{"formula": "BaLa₂SnO₆", "sg": "R3, rhombohedral", "xc": "SCAN+rVV10", "V/N [Å³/atom]": 16.7}
{"formula": "ScHf₃Nb₂", "sg": "P6̄2m, hexagonal", "xc": "r²SCAN", "ΔHf [eV per atom]": 0.13}
{"formula": "Lu₂ZrN₃", "sg": "P3̄m1, trigonal", "case": "in the Y₂ZrN₃ lattice", "xc": "r2SCAN+SOC", "electronic density of states near the Fermi level (within about 0.2 eV) [states/eV per atom]": 0.176}
{"formula": "Si₇C", "sg": "P4̄m2, tetragonal", "case": "ε_biax = -0.8% in the (110) plane", "xc": "HSE", "V/N [Å³/atom]": 17.1}
{"formula": "TaVAu₁₀", "sg": "Imm2, orthorhombic", "xc": "DFT-LDA", "remark": "not the ground state", "computed band gap [eV]": 0.00}
{"formula": "BaMgF₂", "sg": "R3̄m, rhombohedral", "xc": "r²SCAN", "computed band gap [eV]": 0.00}
{"formula": "Mo₂Ru₃Ir₂Rh", "sg": "Amm2, orthorhombic", "xc": "HSE", "computed band gap [eV]": 0.00}
{"formula": "NbNi₂Ag", "sg": "P4/mmm, tetragonal", "xc": "GGA-PBEsol", "lowest zone-center optical phonon frequency (negative if imaginary) [cm^-1]": 114.3}